Computed values

1. AlGa₂PAs₂(112̄0) surface (P3m1), 5.9 Å thick layer: DFT-PBE ionization potential (IP) 5.24 eV
2. Al₂Co (I4/mmm): WC electronic DOS in a window of about ±0.2 eV centered on the Fermi energy 0.468 states/eV per atom, Fermi-surface average of vF 3.332 10⁵ m/s
3. VMg₂Br₆ (P3̄1m): MACE-MPA-0+D3(BJ) (machine-learned potential) elastic stiffness constant C44 29.68 GPa, isotropic Poisson ratio (VRH) 0.253
4. ordered AlP₀.₂As₀.₈ (R3m), sulfur replacing phosphorus, 1/4 substitution: DFT-PBE unit-cell edge length a 4.031 angstrom, unit-cell edge length c 48.97 angstrom, mean distance between the dopant and its 4 nearest neighbours 2.485 angstrom, change in average atomic volume -0.130 %
5. SnZrS₄ (P3m1), aluminum replacing tin, 1/4 substitution: DFT-HSE06 (remark: doubtful) M_tot per cell 0.500 Bohr magnetons, maximum spin magnetic moment on a single atom 0.071 Bohr magnetons
6. lutetium trifluoride (LuF₃) (P3̄m1), (112̄0) face, 7.7 Å thick layer: DFT-PBE CBM depth below vacuum 2.05 eV
7. WTaSe₄ (P6̄m2), arsenic replacing selenium (next to 3 W), 25% As doping, +0.5% biaxial strain in the (0001) plane: DFT (LDA) electronic DOS in a window of about ±0.4 eV centered on the Fermi energy 0.630 states/eV per atom
8. Bi₄Sb₂Te₉, neutral bismuth antisite on the antimony site in a sheet, 30-atom host supercell: DFT-PBEsol ionization potential (IP) 5.19 eV
9. ordered Cd₀.₄Zn₀.₆S₀.₈Se₀.₂ (Cm), neutral sulfur-site vacancy (next to 1 Cd and 3 Zn), 30-atom supercell, elemental reference states: DFT-PBE energy of formation 2.95 eV
10. ordered Ta₀.₅Nb₀.₅N (P6̄): DFT-PBEsol electronic DOS in a window of about ±0.4 eV centered on the Fermi energy 0.127 states/eV per atom
11. Nb6C5N (P-31m): DFT-PBE electronic DOS in a window of about ±0.4 eV centered on the Fermi energy 0.436 states/eV per atom, mixing energy relative to NbN and NbC in the P63/mmc structure -11.02 meV/atom
12. L12 Pt₃V(111) surface, 13.6 Å thick layer: DFT-r2SCAN total magnetic moment per atom 0.29 μB per atom